Formula, System, Functional, Remark, Result
AlP (F-43m) with Be on 6.25% of the Al sites (1.5×10²¹ cm⁻³), "periodic array of neutral dopants, at the undoped r2SCAN lattice, no spin-orbit coupling", r2SCAN, not checked against measurements, "band velocity at the Fermi surface normalized to the undoped band's (corrected for the dopant array's band folding) 1.01; band-unfolding weight on the Fermi surface 91 %; beryllium admixture in the band at the Fermi energy 2.3 %; projected weight of the undoped band on the atom to be replaced, at the Fermi surface 1.1 %"
F-43m InSb host with tin incorporated at 3.12% of the indium lattice positions (4.5×10²⁰ cm⁻³), "non-SOC calculation, ordered array of charge-neutral dopants, undoped r2SCAN+rVV10 cell parameters", HSE06 on r2SCAN geometries, not checked against measurements, "band velocity at the Fermi surface normalized to the undoped band's (corrected for the dopant array's band folding) 1.08; band-unfolding weight on the Fermi surface 95 %; tin admixture in the band at the Fermi energy 8.5 %; projected weight of the undoped band on the atom to be replaced, at the Fermi surface 1.7 %"
Zn2SnO4 (P4122) with Hf on 3.12% of the Zn sites (7.7×10²⁰ cm⁻³), "periodic array of neutral dopants, site beside 6 O, at the undoped r2SCAN lattice, no spin-orbit coupling", r2SCAN, not checked against measurements, "band velocity at the Fermi surface normalized to the undoped band's (corrected for the dopant array's band folding) 0.99; band-unfolding weight on the Fermi surface 99 %; hafnium admixture in the band at the Fermi energy 0.5 %; projected weight of the undoped band on the atom to be replaced, at the Fermi surface 0.5 %"
"In2O3:Br (Ia-3, [Br] = 4.8×10²⁰ cm⁻³, 1.04% of O sites)", "without spin-orbit coupling, periodic arrangement of neutral dopant atoms, undoped bulk r2SCAN cell dimensions", r2SCAN, not checked against measurements, "band velocity at the Fermi surface normalized to the undoped band's (corrected for the dopant array's band folding) 1; band-unfolding weight on the Fermi surface 99 %; bromine admixture in the band at the Fermi energy 0.5 %; projected weight of the undoped band on the atom to be replaced, at the Fermi surface 0.4 %"
"Sb-doped AlN (P63mc, 2.78% of N sites substituted, 1.3×10²¹ cm⁻³)", "without spin-orbit coupling, periodic arrangement of neutral dopant atoms, undoped bulk r2SCAN cell dimensions", HSE06 on r2SCAN geometries, not checked against measurements, "conduction-band velocity normalised to the undoped value, after correction for supercell folding, at the energy to which one electron per dopant would fill the band 0.87; unfolded conduction-band spectral weight at the Fermi level expected for one electron per dopant 57 %; Sb-projected weight of the conduction band at the EF expected for one electron per dopant 1.7 %; host CB weight on the substitution site before doping (at EF for one electron per dopant) 0.8 %"
orthorhombic Pmc2₁ MgZnO2 with Ge at 2.6×10²¹ cm⁻³ on 12.5% of Mg sites, "chemically ordered alloy, periodic neutral impurities, r2SCAN lattice of the undoped host, spin-orbit coupling neglected", r2SCAN, not checked against measurements; the host is distorted throughout the cell, "conduction-band velocity normalised to the undoped value, after correction for supercell folding, at the energy to which one electron per dopant would fill the band 0.77; unfolded conduction-band spectral weight at the Fermi level expected for one electron per dopant 77 %; Ge-projected weight of the conduction band at the EF expected for one electron per dopant 7.7 %; host CB weight on the substitution site before doping (at EF for one electron per dopant) 1.0 %"
"antimony-doped anatase TiO2 (I41/amd), 1.56% Ti-site substitution, 4.6×10²⁰ cm⁻³", "without spin-orbit coupling, periodic arrangement of neutral dopant atoms, undoped bulk r2SCAN cell dimensions", r2SCAN, not checked against measurements, "band velocity at the Fermi surface normalized to the undoped band's (corrected for the dopant array's band folding) 0.98; band-unfolding weight on the Fermi surface 97 %; antimony admixture in the band at the Fermi energy 0.0 %; projected weight of the undoped band on the atom to be replaced, at the Fermi surface 1.5 %"
"substitutional Si_(1−x)Zn_x (Fd-3m, x = 3.12%, [Zn] = 1.5×10²¹ cm⁻³)", "without spin-orbit coupling, periodic arrangement of neutral dopant atoms, undoped bulk r2SCAN cell dimensions", r2SCAN, "not checked against measurements; the band is ill-defined at some k-points; the mass is rough, as the band is strongly mixed", band velocity at the Fermi surface normalized to the undoped band's (corrected for the dopant array's band folding) 0.94
F-43m GaAs host with zirconium incorporated at 1.56% of the gallium lattice positions (3.4×10²⁰ cm⁻³), "without spin-orbit coupling, periodic arrangement of neutral dopant atoms, undoped bulk r2SCAN cell dimensions", r2SCAN, "not checked against measurements; dopant states pin the Fermi level, so the carrier count is an estimate", "conduction-band velocity normalised to the undoped value, after correction for supercell folding, at the energy to which one electron per dopant would fill the band 0.93; unfolded conduction-band spectral weight at the Fermi level expected for one electron per dopant 91 %; Zr-projected weight of the conduction band at the EF expected for one electron per dopant 4.7 %; host CB weight on the substitution site before doping (at EF for one electron per dopant) 0.9 %"
"ZnTe:I (F-43m, [I] = 1.1×10²¹ cm⁻³, 6.25% of the Te sublattice)", "non-SOC calculation, ordered array of charge-neutral dopants, undoped r2SCAN+rVV10 cell parameters", LAK on r2SCAN geometries, not checked against measurements, "band velocity at the Fermi surface normalized to the undoped band's (corrected for the dopant array's band folding) 0.97; band-unfolding weight on the Fermi surface 95 %; iodine admixture in the band at the Fermi energy 3.8 %; projected weight of the undoped band on the atom to be replaced, at the Fermi surface 2.8 %"
InSb (F-43m) with Si on 3.12% of the In sites (4.5×10²⁰ cm⁻³), "periodic array of neutral dopants, at the undoped r2SCAN+rVV10 lattice, no spin-orbit coupling", r2SCAN, not checked against measurements, "band velocity at the Fermi surface normalized to the undoped band's (corrected for the dopant array's band folding) 1.02; band-unfolding weight on the Fermi surface 95 %; silicon admixture in the band at the Fermi energy 5.8 %; projected weight of the undoped band on the atom to be replaced, at the Fermi surface 1.7 %"
"Tl-doped Si3Ge (P-4m2, 1.5×10²¹ cm⁻³, 12.5% of Ge sites substituted)", "chemically ordered alloy, periodic neutral impurities, r2SCAN lattice of the undoped host, spin-orbit coupling neglected", LAK on r2SCAN geometries, "not checked against measurements; the band is ill-defined at some k-points; the mass is rough, as the band is strongly mixed", band velocity at the Fermi surface normalized to the undoped band's (corrected for the dopant array's band folding) 0.97
GaP (F-43m) with Ge on 6.25% of the P sites (1.5×10²¹ cm⁻³), "periodic array of neutral dopants, at the undoped r2SCAN lattice, no spin-orbit coupling", LAK on r2SCAN geometries, "not checked against measurements; the mass is rough, as the band is strongly mixed", band velocity at the Fermi surface normalized to the undoped band's (corrected for the dopant array's band folding) 1.02
AlSb (F-43m) with Be on 6.25% of the Al sites (1.1×10²¹ cm⁻³), "periodic array of neutral dopants, at the undoped r2SCAN+rVV10 lattice, no spin-orbit coupling", r2SCAN, not checked against measurements, "band velocity at the Fermi surface normalized to the undoped band's (corrected for the dopant array's band folding) 1.01; band-unfolding weight on the Fermi surface 96 %; beryllium admixture in the band at the Fermi energy 1.6 %; projected weight of the undoped band on the atom to be replaced, at the Fermi surface 0.9 %"
cubic ZnS (F-43m) with Br on 3.12% of the S sites (8.0×10²⁰ cm⁻³), "periodic array of neutral dopants, at the undoped r2SCAN lattice, no spin-orbit coupling", HSE06 on r2SCAN geometries, not checked against measurements, "band velocity at the Fermi surface normalized to the undoped band's (corrected for the dopant array's band folding) 1.01; band-unfolding weight on the Fermi surface 97 %; bromine admixture in the band at the Fermi energy 1.7 %; projected weight of the undoped band on the atom to be replaced, at the Fermi surface 1.8 %"
InAlP2 (P-4m2) with Zn on 6.25% of the In sites (6.8×10²⁰ cm⁻³), "ordered alloy, periodic array of neutral dopants, at the undoped r2SCAN lattice, no spin-orbit coupling", LAK on r2SCAN geometries, not checked against measurements, "band velocity at the Fermi surface normalized to the undoped band's (corrected for the dopant array's band folding) 0.99; band-unfolding weight on the Fermi surface 94 %; zinc admixture in the band at the Fermi energy 3.2 %; projected weight of the undoped band on the atom to be replaced, at the Fermi surface 1.1 %"
4H-SiC (P63mc) with N on 0.781% of the Si sites (3.8×10²⁰ cm⁻³), "periodic array of neutral dopants, site beside 4 C (quasi-cubic), at the undoped r2SCAN lattice, site symmetry m, no spin-orbit coupling", LAK on r2SCAN geometries, "not checked against measurements; another form is close in energy, and other methods may prefer it", "conduction-band velocity normalised to the undoped value, after correction for supercell folding, at the energy to which one electron per dopant would fill the band 0.93; unfolded conduction-band spectral weight at the Fermi level expected for one electron per dopant 83 %; N-projected weight of the conduction band at the EF expected for one electron per dopant 2.9 %; host CB weight on the substitution site before doping (at EF for one electron per dopant) 0.5 %"
Ia-3 In2O3 containing 1.9×10²¹ Br atoms/cm³ in place of 4.17% of the O atoms, "without spin-orbit coupling, periodic arrangement of neutral dopant atoms, undoped bulk r2SCAN cell dimensions", TASK on r2SCAN geometries, not checked against measurements, "band velocity at the Fermi surface normalized to the undoped band's (corrected for the dopant array's band folding) 0.99; band-unfolding weight on the Fermi surface 93 %; bromine admixture in the band at the Fermi energy 2.2 %; projected weight of the undoped band on the atom to be replaced, at the Fermi surface 1.9 %"
CdTe (F-43m) with P on 3.12% of the Te sites (4.5×10²⁰ cm⁻³), "periodic array of neutral dopants, at the undoped r2SCAN+rVV10 lattice, no spin-orbit coupling", r2SCAN, not checked against measurements, "band velocity at the Fermi surface normalized to the undoped band's (corrected for the dopant array's band folding) 0.98; band-unfolding weight on the Fermi surface 94 %; phosphorus admixture in the band at the Fermi energy 4.6 %; projected weight of the undoped band on the atom to be replaced, at the Fermi surface 2.6 %"